Simulation summary

According to HSE06, the (110) surface of SnPdAuAg (F4̄3m, no. 216) (9.2 Å film) has a work function Φ of 4.44 eV.